Benchmark for Rh7B3 (P63mc)

Density. Calculations give 10.78 g/cm³ with DFT (r2SCAN) and 10.96 g/cm³ with revTPSS. Measurements give 10.823 g/cm³ (X-ray).

Resistivity at 300 K. Calculations give 109.3 μΩ cm with phonons alone in r²SCAN, at 300 K. Experiment gives 88 μΩ cm (293 K).

Band gap. Calculations give 0.00 eV with DFT (r2SCAN) and 0.00 eV with revTPSS. Measurements give 0 eV (metallic, no gap).